{"formula": "BiLa3O2S4", "sg": "No. 11", "xc": "r²SCAN+rVV10", "calculated density [g/cm³]": 5.49, "E_compound − E_competing phases [meV atom⁻¹]": 71, "crystal binding energy relative to isolated atoms [eV/atom]": 5.74}